First-principles data

formula	symmetry	system	method	result
orthorhombic NiNbGe	Pnma	(001) plane strained biaxially by +1%	r²SCAN	average DOS within approximately ±0.4 eV of the Fermi level 0.583 states/eV per atom; energy relative to the unstrained structure 2.815 meV atom⁻¹; average in-plane stress (σxx + σyy)/2 (tensile > 0) 3.284 GPa
orthorhombic GaAlCuCo2Ti	Pmm2	Pmm2 chemical order, 0% hetero-pairs	GGA-PBEsol	average DOS within approximately ±0.4 eV of the Fermi level 0.587 states/eV per atom; energy measured from that of the Pmm2 ordering with an unlike-pair fraction of 50% -2.177 meV atom⁻¹